{"compound": "ZrMnNi₄", "space_group": "F4̄3m", "method": "DFT (r2SCAN)", "total magnetic moment per atom [μ_B/atom]": 0.85}
{"compound": "Na₂PdS₂", "space_group": "Cmc2₁", "method": "HSEsol", "total magnetic moment per atom [μ_B/atom]": 0.00}
{"compound": "LaF₃", "space_group": "P6₃/mmc", "method": "rev-vdW-DF2", "total magnetic moment per atom [μ_B/atom]": 0.00}
{"compound": "NbPb7Se2", "space_group": "P3m1", "method": "DFT (r2SCAN)", "total magnetic moment per atom [μ_B/atom]": 0.00}
{"compound": "Rb(ClO₄)Ne", "space_group": "P6₃mc", "method": "DFT (r2SCAN)", "total magnetic moment per atom [μ_B/atom]": 0.00}
{"compound": "LuPd₂Si₂", "space_group": "I4/mmm", "method": "DFT (r2SCAN)", "total magnetic moment per atom [μ_B/atom]": 0.00}
{"compound": "LaNd₂Ta₃O₁₂", "space_group": "P2₁", "method": "r2SCAN+rVV10", "remark": "4f moments left out", "total magnetic moment per atom [μ_B/atom]": 0.00}
{"compound": "Hf₂Ni", "space_group": "I4/mcm", "method": "DFT (PBE)", "total magnetic moment per atom [μ_B/atom]": 0.00}